| Formula | Symmetry | Functional | S (undoped, τ ∝ 1/DOS, 900 K) [μV/K] |
|---|---|---|---|
| AgBaS4V | P21/m, No. 11 | HSE06 with spin–orbit coupling | 402 |